DFT results

[MACE-MPA-0 (machine-learned potential)] intermetallic ZrRhCo₄ (space group F4̄3m): longitudinal acoustic velocity (polycrystalline average) = 5.697 km/s, vt (polycrystal) = 3.014 km/s, Debye temperature from elastic constants = 425.3 K